First-principles data

At the BEEF-vdW on rescaled rev-vdW-DF2 geometries level, B out-diffusion at the Cu(110) surface (1.8 B atoms/nm², from its most stable site 2.15 to 4.3 Å deep to that up to 2.15 Å deep) (remark: not checked against measurements) shows an effective barrier for the overall process, ZPE not included of 0.44 eV.

At the rev-vdW-DF2//r2SCAN+rVV10 level, the etch step (*Si)SiBr3 + H(g) → *Si• + SiHBr3(g) (H• breaking the last Si-Si back bond) on H-terminated Si(111) (one H per surface Si atom) (1.15 nm² cell) (remark: r2SCAN+rVV10 missed its lab check on barriers; for an etchant aimed at that atom, though a free one may go elsewhere; no saddle was found; semilocal DFT tends to lower or remove radicals' barriers) shows an overall reaction barrier, taken as the greatest climb from any state to a later one on the energy profile including desorption of 0.37 eV.

At the r2SCAN+rVV10 on rescaled rev-vdW-DF2 geometries level, H out-diffusion at the Pd(111) surface (the most weakly bound atom of an adsorbed layer of 10.1 H atoms/nm² (6 per cell), with the others left on the surface, from its most stable site up to 2.15 Å deep to that on the surface) (remark: not checked against measurements) shows an effective barrier for the overall process, ZPE not included of 0.03 eV.

According to BEEF-vdW on rescaled rev-vdW-DF2 geometries, F outdiffusion at Ir(211) (stepped surface) (the most weakly bound atom of an adsorbed layer of 5.5 F atoms/nm² (4 per cell), with the others left on the surface, from its most stable site up to 2.15 Å deep to that on the surface) (remark: not checked against measurements; a host atom moved far off its site; metastable, as a structure with a displaced host atom lies lower; the saddle leads to a state with a displaced host atom) has an effective barrier for the overall process, ZPE not included of 0.07 eV.

According to r2SCAN+rVV10 on rescaled rev-vdW-DF2 geometries, S out-diffusion at the Nb(110) surface (1.6 S atoms/nm², from its most stable site 2.15 to 4.3 Å deep to that up to 2.15 Å deep) (remark: not checked against measurements) has an effective barrier for the overall process, ZPE not included of 1.72 eV.

According to rev-vdW-DF2, outward diffusion of B at the Al/Rh-terminated RhAl(110) surface (1.3 B atoms/nm², from its most stable site 2.15 to 4.3 Å deep to that up to 2.15 Å deep) (remark: not checked against measurements) has an effective barrier for the overall process, ZPE not included of 0.55 eV, a ZPE correction to the activation energy of -0.03 eV and an attempt frequency at 300 °C of 8.7e+12 s⁻¹.

According to rev-vdW-DF2, O in-diffusion at Si-terminated ZrSi2(021) (axes c < a < b, 1.6 O atoms/nm², from its most stable site on the surface to that up to 2.58 Å deep) (remark: not checked against measurements; a lower route may have been missed) has an effective barrier for the overall process, ZPE not included of 2.73 eV, a ZPE correction to the activation energy of -0.02 eV and an attempt frequency at 300 °C of 7e+12 s⁻¹.

According to RPBE on rescaled rev-vdW-DF2 geometries, O out-diffusion at the Al/Ru-terminated RuAl(110) surface (1.3 O atoms/nm², from its most stable site up to 2.15 Å deep to that on the surface) (remark: not checked against measurements) has an effective barrier for the overall process, ZPE not included of 0.00 eV.